Simulation summary

| Crystal | System | Method | Remark | Infrared intensity (per cell, field normal to the surface) [km/mol] |
|---|---|---|---|---|
| hydroxylated (101) face of α-cristobalite SiO₂ with 4.9 OH nm⁻² present as single silanols | band of the Si-O stretch of O bonded to Hf and Si (mixed with the Hf-O stretch of O bonded to Hf and Si; one mode per cell) at the reacting site before the step Hf-O-H* + SiH(NMe2)3 → Hf-O-SiH(NMe2)2* + HNMe2 (earlier: HfCl4 binds at O-H and loses Cl as HCl, then H2O replaces the grafted group's Cl with OH, releasing HCl (three times)), 1.6 nm² cell | DFT (PBEsol) | not checked against measurements | 180 |
| β-Si₃N₄(0001) with surface densities of 6.0 nm⁻² for NH₂ and 6.0 nm⁻² for NH | band of the Si-N stretch of NH2 bonded to Si (mixed with the motion of the slab's own bonds; 4 modes per cell) at the reacting site before the step Ru(chd)(CO)3 → Ru(chd)(CO)2* + CO (chd = 1,3-cyclohexadiene), 1.5 nm² cell | rev-vdW-DF2 | not checked against measurements | 78 |
| otherwise H-terminated Si(110) | band of the bend of SiH bonded to Ge and two Si (2 modes per cell) at the reacting site after the step SiH2Cl2(g) → SiH2Cl* + Cl* (at two bonded surface atoms (bare Si and bare Ge)), 1.3 nm² cell | r2SCAN+rVV10 | not checked against measurements; the product may have lower forms | 1.9 |